r2SCAN+rVV10 gives gold tantalum tungsten telluride (AuTaWTe5) (space group P-1) a net magnetic moment μ of 0.00 μB per atom.